Simulation summary

When V2Te3 (space group R-3) (-2% biaxial strain in the (0001) plane) is calculated with DFT-LDA, the density of states within about 0.2 eV of the Fermi level is 1.212 states/eV per atom, the spin polarisation near the Fermi level is 68.35 % and the largest spin moment on one atom is 1.778 μB.
We ran DFT (PBE) on alpha-molybdenum disilicide (space group I4/mmm) (+1.5% biaxial strain in the (110) plane, other dimensions held) and found that its density of states within about 0.2 eV of the Fermi level is 0.094 states/eV per atom, its energy relative to the unstrained cell is 9.792 meV/atom and its mean in-plane stress, positive in tension is 7.558 GPa.
We ran DFT (PBEsol) on rhodium aluminide (space group P63/mmc) and found that its density of states within about 0.2 eV of the Fermi level is 0.620 states/eV per atom, its Drude plasma energy (mean over directions) is 6.620 eV, its Drude plasma energy (in the basal plane) is 5.936 eV, its Drude plasma energy (along c) is 7.810 eV, its resistivity times mean free path, ρλ (mean over directions) is 7.483 10⁻¹⁶ Ω m² and its resistivity times mean free path, ρλ (in the basal plane) is 8.849 10⁻¹⁶ Ω m².
We ran LDA (VWN) on B2 CuZr (+1.5% biaxial strain in the (111) plane) and found that its density of states within about 0.2 eV of the Fermi level is 1.421 states/eV per atom, its mean Fermi velocity is 2.882 10⁵ m/s and its largest spin moment on one atom is 0.000 μB.
When TiTa4VC4 (space group C2/m) (+1% biaxial strain in the (001) plane) is calculated with DFT (PBE), the density of states within about 0.2 eV of the Fermi level is 0.267 states/eV per atom.
We ran DFT (PBEsol) on ZnBiF6 (space group R-3) (+1.2% uniaxial strain along [0001]) and found that its density of states within about 0.2 eV of the Fermi level is 0.246 states/eV per atom, its energy relative to the unstrained cell is 0.484 meV/atom and its uniaxial stress, positive in tension is 0.397 GPa.
When epsilon-iron is calculated with r2SCAN meta-GGA, the density of states within about 0.2 eV of the Fermi level is 1.116 states/eV per atom and the mean Fermi velocity is 3.981 10⁵ m/s.
We ran DFT (PBE) on Sr2RuNbO6 (space group P4/mmm) (-4.5% biaxial strain in the (001) plane, other dimensions held) (remark: doubtful) and found that its density of states within about 0.2 eV of the Fermi level is 0.342 states/eV per atom, its spin polarisation near the Fermi level is -4.23 %, its largest spin moment on one atom is 0.409 μB and its energy relative to the unstrained cell is 83.02 meV/atom.
When AgCu2Au (space group P3m1) (-1.2% biaxial strain in the (10-10) plane) is calculated with DFT-LDA, the density of states within about 0.2 eV of the Fermi level is 0.282 states/eV per atom and the mean Fermi velocity is 11.66 10⁵ m/s.
We ran DFT (PBEsol) on Ca2TiRuO6 (space group P4/mmm) and found that its density of states within about 0.2 eV of the Fermi level is 0.338 states/eV per atom.
We ran DFT (PBE) on Ti (space group Fm-3m) and found that its density of states within about 0.2 eV of the Fermi level is 1.735 states/eV per atom, its mean Fermi velocity is 3.362 10⁵ m/s, its shear modulus (Hill average) is 36.66 GPa, its Young's modulus (Hill average) is 98.69 GPa, its elastic constant C11 is 132.1 GPa and its elastic constant C12 is 94.33 GPa. Measurements on Ti (P63/mmc) find a shear modulus of 44.8 GPa (polycrystal, 298 K) and a Young's modulus of 120 GPa (polycrystal, 99.4 wt.% purity).
We ran DFT (PBEsol) on ordered TiSi0.5Ge0.5 (space group Pmmm) and found that its density of states within about 0.2 eV of the Fermi level is 0.588 states/eV per atom.